| crystal | system | functional | remark | binding energy per atom against isolated adatoms (positive if bound) [eV] | energy per atom relative to the bulk metal [eV] | binding energy per atom against free atoms (positive if bound) [eV] | energy to split into adsorbed clusters of 3 and 2 atoms [eV] |
|---|---|---|---|---|---|---|---|
| adsorbed Au cluster of size n = 5 on W(110) | lowest-energy structure found, unreacted with the surface | r²SCAN+rVV10 | this method missed its lab check | 0.05 | -0.44 | 4.25 | 0.10 |